First-principles data

Formula; Case; Theory; Remark; Quadrupole coupling C_Q of ⁶⁷Zn [MHz]
amorphous InGaZnO4 of low density (5.53 g/cm³); Zn atom (bonded to 4 O at 1.92 to 2.03 Å) (the higher in coupling of 2 such), defect-free, quenched sample 2; HSE06 on r2SCAN geometries; "such values missed their lab check; a learned potential made the glass; the sign means little, as η is near 1"; 22.9